Bi(0001) on Li2CO3(001) (zabuyelite structure) by r2SCAN+rVV10 with HSE06 band edges -> Schottky barrier Φ$_n$ 3.43 eV
fcc Ag(110) deposited on trigonal SiO$_2$(01-11) by r2SCAN+rVV10 (remark: this method failed a lab check: work of separation) -> W$_{sep}$ 0.529 J m⁻²
orthorhombic ScAlN$_2$(110) [wurtzite (10-10)] deposited on cubic SrTiO$_3$(110) by r2SCAN+rVV10 with HSE06 band edges -> valence band offset ΔE$_v$ (positive if lower in SrTiO$_3$) 1.67 eV, conduction band offset ΔE$_c$ (positive if lower in SrTiO$_3$) 2.54 eV
cubic ScPtSb(110) deposited on zinc-blende AlSb(110) by r2SCAN+rVV10 -> W$_{sep}$ 1.84 J m⁻², minimum interfacial distance 2.70 Å, dipole-induced potential shift at the interface 0.0946 eV
Im-3m Ta(100) on P-3m1 La2O3(0001) by r2SCAN+rVV10 with HSE06 band edges (remark: this method failed a lab check: a barrier's change between two metals on one substrate) -> Schottky barrier Φ$_n$ 1.05 eV, Schottky barrier Φ$_p$ 4.22 eV
trigonal HfSe$_2$(0001) deposited on rhombohedral YOF(0001), fit 2 by r2SCAN+rVV10 -> W$_{sep}$ 0.245 J m⁻², minimum interfacial distance 2.91 Å, dipole-induced potential shift at the interface -0.0396 eV
amorphous Al$_2$O$_3$ with a CaPt metal gate by DFT (r2SCAN) (remark: a learned potential made the glass; this method failed a lab check: effective work function on HfO₂) -> effective work function 3.41 eV
tetragonal CdZnTe$_2$(100) [zincblende (110)] deposited on tetragonal BaTiO$_3$(110), fit 2 by r2SCAN+rVV10 -> W$_{sep}$ 0.659 J m⁻², minimum interfacial distance 1.92 Å, dipole-induced potential shift at the interface 0.822 eV
I-42d CuBSe2(101) on Pnma Ba3GeO(010) by r2SCAN+rVV10 -> W$_{sep}$ 1.22 J m⁻², minimum interfacial distance 1.85 Å, dipole-induced potential shift at the interface 1.83 eV
TiO2-ended cubic perovskite-structured BaTiO$_3$(001)/Pt(111) interface by r2SCAN+rVV10 (remark: this method failed a lab check: a work of adhesion's change between two substrates) -> W$_{sep}$ 1.36 J m⁻², work of adhesion (capped at twice the metal surface energy) 1.36 J m⁻², equilibrium contact angle 111 deg
fcc Al(111) deposited on β-WP$_2$(111), fit 4 by r2SCAN+rVV10 -> W$_{sep}$ 2.17 J m⁻², minimum interfacial distance 2.29 Å, work function difference (Al minus WP$_2$) -0.577 eV
Fm-3m NbN(100) on F-43m Li2AgSb(100) by r2SCAN+rVV10 (remark: this method failed a lab check: work of separation) -> W$_{sep}$ 1.20 J m⁻²